Relaxed structures from a DFT study of Zr on Mo's site beside O on S's site in free-standing monolayer 2H-MoS2

They can include metastable forms and reference structures, such as a clean host or a free molecule. Learned potentials proposed many of the starting structures, and made any amorphous part.

A slab (Mo35OS71Zr, net moment 2 μB), relaxed in HSE06:
108
Lattice="18.902 0 0 -9.451 16.3696 0 0 0 19" pbc="T T F"
S 0.006 1.94 7.825
S 3.144 1.817 8.035
S 15.742 1.834 8.017
S -1.605 4.587 7.991
S 1.596 4.615 7.98
S 4.736 4.555 8.041
S 14.163 4.558 8.044
S -3.159 7.29 8.039
S -0.004 7.312 8.018
S 3.158 7.293 8.041
S -1.575 10.014 8.047
S 1.574 10.016 8.046
S -7.786 15.406 8.044
S -4.67 15.441 8.041
S 7.797 15.397 8.024
S 4.692 15.459 8.047
S 6.303 1.827 8.057
S 9.452 1.827 8.063
S 12.596 1.827 8.055
S 7.879 4.551 8.064
S 11.022 4.552 8.063
S 6.305 7.278 8.061
S 9.451 7.276 8.07
S 12.596 7.278 8.062
S -4.719 9.996 8.06
S 4.72 9.999 8.058
S 7.877 10 8.068
S 11.024 10.001 8.071
S -6.264 12.698 8.055
S -3.134 12.726 8.058
S 0.002 12.736 8.054
S 3.137 12.731 8.054
S 6.265 12.701 8.055
S 9.455 12.738 8.086
S -1.559 15.462 8.057
S 1.566 15.463 8.054
Mo -1.542 2.758 9.495
Mo 1.511 2.81 9.487
Mo -0.003 5.479 9.541
Mo 6.32 0.002 9.604
Mo 9.454 0.005 9.608
Mo 12.585 0.004 9.6
Mo 15.717 0.017 9.58
Zr -0.018 0.113 9.609
Mo 4.707 2.739 9.587
Mo 7.873 2.732 9.61
Mo 11.029 2.736 9.61
Mo 14.19 2.739 9.587
Mo -3.151 5.47 9.578
Mo 3.152 5.467 9.577
Mo 6.297 5.459 9.606
Mo 9.45 5.458 9.615
Mo 12.6 5.46 9.606
Mo -4.721 8.182 9.605
Mo -1.576 8.191 9.586
Mo 1.572 8.193 9.585
Mo 4.722 8.183 9.604
Mo 7.874 8.183 9.616
Mo 11.028 8.183 9.617
Mo -6.286 10.897 9.615
Mo -3.142 10.909 9.606
Mo 0 10.916 9.599
Mo 3.142 10.913 9.604
Mo 6.289 10.897 9.613
Mo 9.448 10.91 9.619
Mo -7.808 13.592 9.617
Mo -4.702 13.632 9.608
Mo -1.565 13.642 9.606
Mo 1.57 13.644 9.605
Mo 4.705 13.636 9.603
Mo 7.811 13.607 9.61
Mo -6.219 16.341 9.589
O 0.021 1.959 10.56
S 3.065 1.832 11.081
S 6.281 1.83 11.146
S 12.618 1.828 11.146
S 15.822 1.847 11.101
S -1.551 4.53 11.092
S 4.707 4.548 11.141
S 1.543 4.551 11.098
S 14.192 4.551 11.139
S -3.138 7.27 11.142
S -0.003 7.269 11.121
S 3.137 7.272 11.138
S -1.568 9.997 11.147
S 1.569 9.999 11.147
S 9.451 12.745 11.146
S 4.706 15.474 11.141
S 9.453 1.825 11.157
S 7.87 4.548 11.159
S 11.03 4.55 11.16
S 6.292 7.272 11.158
S 9.45 7.274 11.164
S 12.608 7.272 11.159
S -4.709 9.99 11.159
S 4.71 9.994 11.157
S 7.871 10 11.166
S 11.028 10 11.165
S -6.257 12.702 11.172
S -3.132 12.725 11.157
S 0.003 12.73 11.154
S 3.138 12.731 11.155
S 6.259 12.708 11.163
S -7.779 15.429 11.174
S 7.784 15.421 11.175
S -4.68 15.454 11.159
S -1.563 15.463 11.156
S 1.572 15.464 11.156

A slab (Mo35OS71Zr), relaxed in HSE06:
108
Lattice="18.902 0 0 -9.451 16.3696 0 0 0 19" pbc="T T F"
S 0.001 1.951 7.83
S 3.146 1.822 8.038
S 15.744 1.829 8.028
S -1.605 4.595 7.997
S 1.6 4.611 7.993
S 4.738 4.554 8.048
S -3.159 7.291 8.045
S -0.002 7.313 8.022
S 3.159 7.293 8.044
S 7.78 15.396 8.046
S 6.304 1.827 8.063
S 9.451 1.828 8.069
S 12.596 1.828 8.062
S 7.88 4.552 8.069
S 11.022 4.552 8.068
S 14.163 4.557 8.05
S 6.306 7.278 8.066
S 9.451 7.276 8.074
S 12.596 7.279 8.068
S -4.717 9.995 8.064
S -1.574 10.013 8.051
S 1.574 10.014 8.05
S 4.718 9.996 8.062
S 7.878 10.001 8.075
S 11.025 10.002 8.076
S -6.261 12.695 8.07
S -3.13 12.724 8.061
S 0.001 12.734 8.058
S 3.133 12.727 8.058
S 6.26 12.696 8.066
S 9.45 12.743 8.091
S -7.777 15.402 8.062
S -4.665 15.444 8.055
S -1.558 15.461 8.061
S 1.561 15.462 8.058
S 4.677 15.453 8.053
Mo -1.533 2.768 9.498
Mo 1.52 2.796 9.497
Mo -0.003 5.482 9.546
Mo 6.327 0.004 9.609
Mo 9.453 0.004 9.613
Mo 12.578 0.003 9.606
Mo 15.698 0.005 9.588
Zr -0.018 0.114 9.616
Mo 4.706 2.736 9.595
Mo 7.873 2.734 9.615
Mo 11.028 2.736 9.615
Mo 14.191 2.739 9.594
Mo -3.152 5.471 9.584
Mo 3.155 5.471 9.582
Mo 6.299 5.459 9.611
Mo 9.451 5.459 9.62
Mo 12.601 5.46 9.612
Mo -4.72 8.181 9.61
Mo -1.575 8.191 9.591
Mo 1.573 8.192 9.59
Mo 4.721 8.182 9.609
Mo 7.875 8.183 9.621
Mo 11.026 8.184 9.622
Mo -6.284 10.892 9.62
Mo -3.14 10.908 9.611
Mo 0.001 10.914 9.604
Mo 3.141 10.91 9.608
Mo 6.285 10.892 9.618
Mo 9.451 10.916 9.625
Mo -7.813 13.604 9.622
Mo -4.692 13.628 9.614
Mo -1.565 13.64 9.611
Mo 1.567 13.642 9.61
Mo 4.696 13.633 9.609
Mo 7.812 13.603 9.617
Mo -6.231 16.349 9.596
O 0.016 1.958 10.55
S 3.067 1.838 11.096
S 15.825 1.844 11.103
S -1.551 4.537 11.096
S 4.709 4.549 11.145
S 1.548 4.552 11.096
S 14.192 4.551 11.145
S -3.137 7.271 11.148
S -0.001 7.27 11.127
S 3.138 7.273 11.145
S 4.689 15.466 11.15
S 6.283 1.829 11.153
S 9.452 1.825 11.162
S 12.617 1.828 11.151
S 7.871 4.55 11.165
S 11.03 4.55 11.165
S 6.294 7.273 11.163
S 9.451 7.274 11.17
S 12.608 7.273 11.164
S -4.707 9.989 11.165
S -1.567 9.996 11.152
S 1.569 9.997 11.151
S 4.708 9.991 11.163
S 7.872 10 11.169
S 11.029 10.001 11.17
S -6.253 12.698 11.169
S -3.127 12.722 11.164
S 0.002 12.727 11.159
S 3.132 12.726 11.161
S 6.252 12.7 11.165
S 9.446 12.747 11.155
S -7.767 15.425 11.161
S 7.766 15.418 11.163
S -4.674 15.456 11.158
S -1.561 15.461 11.163
S 1.567 15.461 11.162

A slab (Mo35OS71Zr, charge +2), relaxed in HSE06:
108
Lattice="18.902 0 0 -9.451 16.3696 0 0 0 19" pbc="T T F"
S 0.011 1.947 7.831
S 3.138 1.807 8.027
S 6.302 1.833 8.049
S 12.591 1.827 8.046
S 15.74 1.835 8.017
S -1.613 4.594 7.98
S 1.598 4.632 7.963
S 4.743 4.554 8.028
S 11.018 4.555 8.05
S 14.16 4.557 8.033
S -3.165 7.296 8.022
S -0.002 7.319 8
S 3.16 7.295 8.026
S 6.306 7.281 8.046
S 12.591 7.275 8.048
S -4.718 9.993 8.046
S -1.577 10.014 8.031
S 1.573 10.02 8.029
S 4.723 9.999 8.046
S -3.132 12.726 8.047
S 0.004 12.737 8.039
S 3.132 12.728 8.042
S -4.654 15.438 8.037
S -1.558 15.463 8.046
S 1.56 15.467 8.043
S 4.683 15.46 8.049
S 9.455 1.83 8.051
S 7.879 4.55 8.052
S 9.452 7.276 8.057
S 7.878 9.998 8.058
S 11.017 10.002 8.063
S -6.257 12.686 8.053
S 6.257 12.697 8.055
S 9.463 12.751 8.086
S -7.776 15.405 8.082
S 7.792 15.397 8.062
Mo -1.539 2.768 9.489
Mo 1.516 2.837 9.473
Mo -0.007 5.485 9.526
Mo 6.326 0.01 9.597
Mo 9.451 0.008 9.6
Mo 12.575 0.006 9.596
Mo 15.71 0.012 9.588
Mo 4.692 2.733 9.579
Mo 7.879 2.731 9.601
Mo 11.028 2.742 9.601
Mo 14.184 2.738 9.583
Mo -3.156 5.48 9.565
Mo 3.159 5.464 9.562
Mo 6.297 5.465 9.594
Mo 9.447 5.459 9.605
Mo 12.598 5.458 9.596
Mo -1.576 8.19 9.57
Mo 1.572 8.2 9.57
Mo 4.722 8.182 9.592
Mo 7.874 8.181 9.606
Mo 11.028 8.183 9.607
Mo 14.175 8.179 9.593
Mo -6.286 10.887 9.607
Mo -3.14 10.908 9.594
Mo -0.002 10.916 9.586
Mo 3.14 10.91 9.592
Mo 6.293 10.893 9.606
Mo 9.443 10.919 9.616
Mo -7.79 13.587 9.622
Mo -4.699 13.628 9.603
Mo -1.56 13.64 9.597
Mo 1.569 13.646 9.595
Mo 4.693 13.632 9.6
Mo 7.798 13.602 9.615
Mo -6.196 16.331 9.596
Zr -0.014 0.13 9.656
O 0.032 1.98 10.543
S 3.057 1.829 11.078
S 6.282 1.838 11.138
S 12.61 1.829 11.143
S 15.817 1.859 11.101
S -1.557 4.545 11.078
S 1.544 4.57 11.082
S 4.71 4.552 11.13
S 14.191 4.556 11.131
S -3.141 7.276 11.132
S -0.001 7.276 11.108
S 3.137 7.273 11.124
S -1.568 9.994 11.136
S 1.566 10 11.137
S 4.709 9.99 11.148
S 0.005 12.727 11.146
S -1.559 15.461 11.15
S 4.685 15.47 11.14
S 9.455 1.829 11.152
S 7.869 4.549 11.15
S 11.027 4.554 11.154
S 6.291 7.275 11.151
S 9.452 7.273 11.157
S 12.605 7.269 11.152
S -4.705 9.984 11.151
S 7.869 9.993 11.162
S 11.024 9.997 11.159
S -6.24 12.68 11.169
S -3.125 12.721 11.15
S 3.127 12.723 11.151
S 6.241 12.694 11.16
S 9.459 12.747 11.151
S -7.747 15.411 11.164
S -4.652 15.447 11.16
S 7.759 15.405 11.164
S 1.563 15.465 11.152

A slab (Mo35OS71Zr, charge -1, net moment 1 μB), relaxed in r2SCAN+rVV10:
108
Lattice="19.0338 0 0 -9.5169 16.4837 0 0 0 19" pbc="T T F"
S 0 1.949 7.812
S 3.174 1.84 8.025
S 15.86 1.84 8.026
S -1.61 4.626 7.995
S 1.61 4.626 7.995
S -3.178 7.341 8.049
S 3.179 7.341 8.048
S 0 7.36 8.026
S -7.843 15.508 8.024
S 7.843 15.508 8.024
S 6.347 1.837 8.063
S 9.517 1.837 8.073
S 12.687 1.837 8.064
S 4.768 4.586 8.052
S 7.934 4.582 8.074
S 11.101 4.582 8.074
S 14.266 4.586 8.053
S 6.348 7.329 8.072
S 9.517 7.327 8.079
S 12.686 7.329 8.072
S -4.75 10.067 8.067
S -1.585 10.083 8.056
S 1.585 10.083 8.056
S 4.75 10.067 8.067
S 7.931 10.072 8.078
S 11.103 10.072 8.078
S -6.312 12.79 8.066
S -3.156 12.815 8.063
S 0 12.822 8.063
S 3.156 12.815 8.063
S 6.312 12.79 8.066
S 9.517 12.826 8.083
S -4.714 15.557 8.05
S -1.573 15.567 8.063
S 1.574 15.567 8.064
S 4.715 15.557 8.051
Mo -1.534 2.784 9.5
Mo 1.534 2.784 9.499
Mo 6.362 0 9.616
Mo 9.517 0.001 9.625
Mo 12.672 0 9.616
Zr 0 0.109 9.585
Mo 4.739 2.754 9.601
Mo 7.926 2.75 9.626
Mo 11.108 2.751 9.626
Mo 14.295 2.754 9.601
Mo -3.169 5.506 9.593
Mo 0 5.514 9.555
Mo 3.17 5.506 9.593
Mo 6.342 5.496 9.623
Mo 9.517 5.495 9.632
Mo 12.692 5.496 9.623
Mo -4.752 8.24 9.622
Mo -1.584 8.247 9.602
Mo 1.584 8.247 9.602
Mo 4.752 8.24 9.621
Mo 7.929 8.242 9.633
Mo 11.105 8.242 9.633
Mo -6.328 10.974 9.628
Mo -3.163 10.986 9.621
Mo 0 10.99 9.617
Mo 3.163 10.986 9.621
Mo 6.328 10.974 9.628
Mo 9.517 10.992 9.632
Mo -7.884 13.708 9.619
Mo -4.734 13.728 9.618
Mo -1.578 13.735 9.622
Mo 1.579 13.735 9.622
Mo 4.734 13.728 9.619
Mo 7.884 13.708 9.619
Mo -6.301 16.48 9.588
Mo 6.302 16.481 9.589
O 0 1.96 10.567
S 3.086 1.85 11.11
S 15.948 1.85 11.111
S -1.556 4.56 11.112
S 1.556 4.56 11.112
S 0 7.315 11.145
S 6.322 1.837 11.168
S 9.517 1.835 11.181
S 12.712 1.837 11.168
S 4.737 4.577 11.161
S 7.924 4.579 11.183
S 11.11 4.579 11.184
S 14.297 4.577 11.161
S -3.157 7.319 11.165
S 3.158 7.319 11.165
S 6.336 7.323 11.182
S 9.517 7.326 11.188
S 12.698 7.323 11.182
S -4.742 10.063 11.182
S -1.579 10.066 11.172
S 1.58 10.066 11.171
S 4.742 10.063 11.182
S 7.927 10.075 11.186
S 11.107 10.075 11.186
S -6.311 12.801 11.18
S -3.158 12.816 11.18
S 0 12.816 11.179
S 3.158 12.816 11.18
S 6.311 12.801 11.18
S 9.517 12.839 11.167
S -7.849 15.546 11.176
S 7.849 15.545 11.176
S -4.735 15.574 11.164
S -1.581 15.568 11.179
S 1.581 15.568 11.18
S 4.735 15.574 11.165

A slab (Mo35OS71Zr, charge -1, net moment 1 μB), relaxed in HSE06:
108
Lattice="18.902 0 0 -9.451 16.3696 0 0 0 19" pbc="T T F"
S 0 1.936 7.825
S 3.153 1.829 8.033
S 15.749 1.829 8.034
S -1.598 4.591 8.003
S 1.598 4.591 8.002
S 0 7.307 8.032
S -7.786 15.398 8.035
S 7.786 15.398 8.035
S 6.304 1.824 8.069
S 9.451 1.825 8.078
S 12.598 1.824 8.069
S 4.735 4.555 8.057
S 7.879 4.551 8.077
S 11.023 4.551 8.077
S 14.166 4.555 8.058
S -3.156 7.289 8.053
S 3.156 7.289 8.053
S 6.304 7.279 8.075
S 9.451 7.277 8.082
S 12.598 7.278 8.075
S -4.717 9.997 8.071
S -1.574 10.013 8.06
S 1.574 10.013 8.06
S 4.717 9.997 8.071
S 7.876 10.003 8.082
S 11.026 10.003 8.081
S -6.264 12.701 8.07
S -3.134 12.727 8.067
S 0 12.734 8.067
S 3.134 12.727 8.067
S 6.264 12.701 8.07
S 9.451 12.741 8.092
S -4.684 15.452 8.057
S -1.563 15.46 8.068
S 1.563 15.46 8.068
S 4.684 15.452 8.058
Mo -1.53 2.765 9.503
Mo 1.53 2.766 9.503
Mo 3.194 0.002 9.59
Mo 6.319 0 9.613
Mo 9.451 0.002 9.621
Mo 12.583 0 9.614
Mo 15.708 0.002 9.59
Zr 0 0.119 9.595
Mo 4.709 2.737 9.599
Mo 7.872 2.733 9.622
Mo 11.03 2.733 9.622
Mo 14.193 2.737 9.599
Mo -3.148 5.468 9.591
Mo 0 5.475 9.555
Mo 3.148 5.468 9.591
Mo 6.299 5.459 9.618
Mo 9.451 5.458 9.628
Mo 12.603 5.459 9.619
Mo -4.719 8.182 9.617
Mo -1.573 8.19 9.599
Mo 1.573 8.19 9.599
Mo 4.719 8.182 9.617
Mo 7.874 8.185 9.628
Mo 11.028 8.185 9.628
Mo -6.284 10.897 9.624
Mo -3.141 10.911 9.617
Mo 0 10.914 9.613
Mo 3.141 10.911 9.617
Mo 6.284 10.897 9.625
Mo 9.451 10.915 9.628
Mo -7.819 13.609 9.619
Mo -4.7 13.633 9.616
Mo -1.567 13.641 9.618
Mo 1.567 13.641 9.618
Mo 4.7 13.633 9.616
Mo 7.819 13.609 9.619
O 0 1.949 10.569
S 3.071 1.841 11.104
S 15.831 1.841 11.105
S -1.547 4.531 11.105
S 1.547 4.531 11.104
S 0 7.264 11.133
S 6.28 1.825 11.157
S 9.451 1.823 11.168
S 12.622 1.825 11.157
S 4.707 4.548 11.15
S 7.87 4.548 11.171
S 11.032 4.548 11.171
S 14.195 4.548 11.15
S -3.136 7.269 11.153
S 3.136 7.269 11.153
S 6.293 7.273 11.169
S 9.451 7.276 11.175
S 12.609 7.273 11.169
S -4.709 9.993 11.17
S -1.568 9.997 11.159
S 1.568 9.997 11.159
S 4.709 9.993 11.17
S 7.872 10.004 11.174
S 11.03 10.004 11.174
S -6.261 12.709 11.171
S -3.135 12.728 11.168
S 0 12.728 11.166
S 3.135 12.728 11.168
S 6.261 12.709 11.171
S 9.451 12.751 11.154
S -7.787 15.428 11.172
S 7.787 15.428 11.172
S -4.702 15.467 11.155
S -1.569 15.461 11.168
S 1.569 15.461 11.168
S 4.702 15.467 11.155

A slab (Mo35OS71Zr, charge -2), relaxed in r2SCAN+rVV10:
108
Lattice="19.0338 0 0 -9.5169 16.4837 0 0 0 19" pbc="T T F"
S 0 1.935 7.81
S 3.17 1.841 8.027
S 15.865 1.841 8.025
S -1.604 4.617 8.001
S 1.605 4.617 8.002
S 0 7.355 8.035
S -7.854 15.51 7.992
S 7.855 15.511 7.991
S -4.726 15.556 8.048
S 4.727 15.557 8.046
S 6.343 1.835 8.065
S 9.516 1.835 8.075
S 12.69 1.835 8.063
S 4.763 4.586 8.058
S 7.931 4.581 8.078
S 11.102 4.581 8.077
S 14.271 4.587 8.056
S -3.175 7.339 8.055
S 3.175 7.338 8.056
S 6.345 7.329 8.077
S 9.517 7.327 8.083
S 12.689 7.329 8.076
S -4.751 10.07 8.07
S -1.585 10.081 8.061
S 1.585 10.081 8.061
S 4.751 10.069 8.07
S 7.928 10.072 8.08
S 11.106 10.072 8.08
S -6.325 12.799 8.064
S -3.161 12.815 8.065
S 0 12.82 8.065
S 3.161 12.815 8.064
S 6.325 12.798 8.063
S 9.517 12.817 8.075
S -1.577 15.565 8.065
S 1.577 15.565 8.064
Mo -1.529 2.773 9.505
Mo 1.529 2.773 9.506
Mo 3.204 -0.002 9.583
Mo 15.83 -0.001 9.581
Zr 0 0.088 9.56
Mo 7.925 2.747 9.628
Mo 11.109 2.747 9.627
Mo 4.738 2.753 9.603
Mo 14.296 2.753 9.601
Mo -3.165 5.503 9.599
Mo 0 5.509 9.564
Mo 3.165 5.503 9.6
Mo 6.339 5.495 9.627
Mo 9.517 5.494 9.635
Mo 12.695 5.495 9.625
Mo -4.75 8.241 9.625
Mo -1.583 8.247 9.609
Mo 1.583 8.247 9.609
Mo 4.75 8.241 9.626
Mo 7.928 8.242 9.636
Mo 11.106 8.242 9.635
Mo -6.328 10.981 9.629
Mo -3.164 10.987 9.624
Mo 0 10.99 9.62
Mo 3.164 10.987 9.624
Mo 6.328 10.981 9.629
Mo 9.517 10.989 9.631
Mo -7.906 13.71 9.613
Mo -4.743 13.731 9.618
Mo -1.581 13.734 9.623
Mo 1.581 13.734 9.622
Mo 4.743 13.731 9.616
Mo 7.906 13.71 9.612
Mo -3.163 16.479 9.616
Mo 0 16.482 9.625
Mo 3.163 16.479 9.614
O 0 1.95 10.584
S 3.084 1.843 11.11
S 15.949 1.843 11.109
S -1.554 4.55 11.122
S 1.554 4.55 11.122
S 6.318 1.832 11.169
S 9.517 1.831 11.18
S 12.716 1.832 11.167
S 4.735 4.574 11.165
S 7.923 4.576 11.185
S 11.112 4.576 11.184
S 14.299 4.573 11.163
S -3.157 7.317 11.17
S 0 7.312 11.151
S 3.157 7.318 11.171
S 6.335 7.324 11.185
S 9.517 7.326 11.19
S 12.699 7.323 11.184
S -4.745 10.068 11.184
S -1.58 10.068 11.176
S 1.58 10.068 11.176
S 4.745 10.069 11.184
S 7.926 10.078 11.186
S 11.108 10.078 11.186
S -6.328 12.815 11.179
S -3.165 12.82 11.179
S 0 12.818 11.179
S 3.166 12.82 11.178
S 6.328 12.816 11.178
S 9.516 12.836 11.166
S -7.873 15.56 11.19
S -4.753 15.575 11.163
S -1.585 15.567 11.178
S 1.586 15.567 11.177
S 4.753 15.575 11.16
S 7.872 15.56 11.189

A slab (Mo35OS71Zr, charge -2), relaxed in HSE06:
108
Lattice="18.902 0 0 -9.451 16.3696 0 0 0 19" pbc="T T F"
S 0 1.925 7.818
S 3.149 1.828 8.03
S 15.753 1.829 8.031
S -1.594 4.585 8.005
S 1.594 4.585 8.004
S 0 7.305 8.037
S -7.797 15.402 7.995
S 7.796 15.402 7.995
S 6.302 1.822 8.066
S 9.452 1.822 8.078
S 12.601 1.822 8.068
S 7.878 4.55 8.079
S 11.025 4.55 8.08
S 4.732 4.555 8.058
S 14.17 4.556 8.059
S -3.154 7.288 8.058
S 3.154 7.289 8.057
S 6.302 7.279 8.078
S 9.451 7.277 8.086
S 12.6 7.279 8.079
S -4.719 10 8.073
S -1.574 10.012 8.064
S 1.574 10.012 8.063
S 4.719 10 8.073
S 7.873 10.002 8.083
S 11.029 10.002 8.083
S -6.281 12.71 8.067
S -3.14 12.726 8.068
S 0 12.732 8.068
S 3.14 12.727 8.068
S 6.281 12.71 8.068
S 9.451 12.728 8.08
S -4.693 15.449 8.05
S 4.693 15.449 8.052
S -1.565 15.457 8.068
S 1.566 15.457 8.068
Mo -1.522 2.756 9.503
Mo 1.523 2.755 9.502
Mo 3.186 0 9.578
Mo 9.451 -0.001 9.62
Mo 15.717 0.001 9.58
Zr 0 0.086 9.56
Mo 4.708 2.735 9.595
Mo 7.871 2.729 9.621
Mo 11.031 2.729 9.622
Mo 14.195 2.736 9.597
Mo -3.144 5.465 9.594
Mo 0 5.472 9.559
Mo 3.145 5.465 9.592
Mo 6.296 5.458 9.619
Mo 9.451 5.457 9.629
Mo 12.606 5.458 9.62
Mo -4.718 8.184 9.62
Mo -1.572 8.19 9.603
Mo 1.572 8.19 9.602
Mo 4.718 8.184 9.619
Mo 7.873 8.184 9.63
Mo 11.029 8.185 9.63
Mo -6.285 10.905 9.624
Mo -3.142 10.911 9.619
Mo 0 10.914 9.615
Mo 3.142 10.911 9.619
Mo 6.285 10.904 9.624
Mo 9.451 10.912 9.626
Mo -7.852 13.612 9.609
Mo -4.71 13.636 9.612
Mo -1.57 13.639 9.618
Mo 1.57 13.639 9.618
Mo 4.71 13.636 9.613
Mo 7.851 13.612 9.609
Mo -3.139 16.366 9.609
Mo 3.14 16.366 9.61
O 0 1.938 10.572
S 3.068 1.832 11.095
S 15.834 1.832 11.097
S -1.544 4.522 11.109
S 1.545 4.522 11.107
S 4.703 4.543 11.149
S 0 7.262 11.137
S -4.719 15.467 11.149
S 4.719 15.467 11.15
S 6.276 1.821 11.154
S 9.451 1.819 11.166
S 12.626 1.821 11.155
S 7.868 4.545 11.17
S 11.033 4.545 11.17
S 14.198 4.544 11.151
S -3.135 7.267 11.155
S 3.135 7.267 11.155
S 6.291 7.273 11.17
S 9.451 7.276 11.176
S 12.611 7.273 11.17
S -4.712 9.998 11.171
S -1.57 9.998 11.162
S 1.569 9.997 11.161
S 4.712 9.998 11.171
S 7.871 10.007 11.173
S 11.031 10.008 11.173
S -6.284 12.726 11.165
S -3.144 12.731 11.166
S 0 12.729 11.166
S 3.144 12.731 11.166
S 6.285 12.726 11.166
S 9.451 12.747 11.153
S -7.811 15.449 11.181
S 7.812 15.448 11.182
S -1.574 15.46 11.165
S 1.574 15.46 11.165

A slab (Mo35OS71Zr, charge +2), relaxed in rev-vdW-DF2:
108
Lattice="19.0201 0 0 -9.5101 16.4719 0 0 0 19" pbc="T T F"
S 0.009 1.948 7.813
S 3.161 1.823 8.008
S 6.341 1.843 8.03
S 9.516 1.839 8.032
S 12.673 1.835 8.03
S 15.847 1.843 8.01
S -1.617 4.625 7.967
S 1.609 4.648 7.955
S 4.771 4.582 8.013
S 7.927 4.578 8.032
S 11.09 4.585 8.031
S 14.254 4.58 8.017
S -3.183 7.343 8.005
S 3.179 7.34 8.007
S 6.346 7.329 8.028
S 9.513 7.323 8.038
S 12.67 7.321 8.029
S 0.002 7.362 7.982
S -4.747 10.059 8.028
S -1.587 10.077 8.012
S 1.585 10.084 8.011
S 4.754 10.063 8.028
S 7.925 10.063 8.043
S 11.087 10.069 8.045
S -6.307 12.772 8.041
S -3.155 12.809 8.026
S 0.005 12.816 8.021
S 3.153 12.807 8.025
S 6.306 12.785 8.046
S -4.694 15.538 8.024
S -1.571 15.558 8.026
S 1.571 15.563 8.026
S 4.714 15.55 8.034
S 9.519 12.826 8.067
S -7.837 15.507 8.055
S 7.848 15.503 8.051
Mo -1.535 2.79 9.499
Mo 1.53 2.829 9.482
Mo -0.006 5.519 9.531
Mo 6.365 0.012 9.598
Mo 9.506 0.005 9.601
Mo 12.657 0.004 9.6
Mo 15.806 0.001 9.597
Zr 0.004 0.118 9.647
Mo 4.722 2.747 9.583
Mo 7.929 2.747 9.602
Mo 14.275 2.75 9.589
Mo 11.099 2.759 9.603
Mo -3.175 5.515 9.57
Mo 3.179 5.502 9.567
Mo 6.339 5.502 9.596
Mo 9.505 5.492 9.606
Mo 12.682 5.492 9.598
Mo -1.581 8.242 9.573
Mo 4.749 8.233 9.594
Mo 7.926 8.232 9.609
Mo 11.097 8.238 9.609
Mo 14.263 8.232 9.595
Mo 1.584 8.253 9.573
Mo -6.325 10.955 9.61
Mo -3.161 10.982 9.596
Mo -0.004 10.983 9.587
Mo 3.164 10.978 9.596
Mo 6.33 10.964 9.611
Mo 9.503 10.986 9.62
Mo -7.861 13.686 9.624
Mo -4.731 13.714 9.605
Mo -1.571 13.724 9.598
Mo 1.579 13.732 9.598
Mo 4.721 13.716 9.607
Mo 7.871 13.695 9.624
Mo -6.258 16.445 9.595
O 0.018 1.98 10.564
S 3.08 1.846 11.106
S 15.924 1.867 11.124
S -1.564 4.58 11.104
S 1.557 4.592 11.104
S 0.003 7.322 11.132
S 3.155 7.32 11.15
S 6.322 1.847 11.161
S 9.515 1.838 11.173
S 12.689 1.838 11.168
S 4.741 4.581 11.151
S 7.917 4.577 11.172
S 11.097 4.584 11.175
S 14.283 4.582 11.155
S -3.159 7.326 11.154
S 6.331 7.322 11.173
S 9.513 7.319 11.179
S 12.684 7.315 11.174
S -4.733 10.049 11.174
S -1.579 10.058 11.158
S 1.576 10.064 11.159
S 4.739 10.052 11.174
S 7.917 10.056 11.185
S 11.096 10.061 11.183
S -6.289 12.767 11.187
S -3.147 12.804 11.174
S 0.004 12.806 11.168
S 3.145 12.8 11.176
S 6.29 12.78 11.184
S 9.519 12.821 11.181
S -7.809 15.519 11.186
S -4.693 15.548 11.175
S 7.822 15.516 11.186
S -1.573 15.555 11.172
S 1.571 15.561 11.175
S 4.713 15.56 11.169
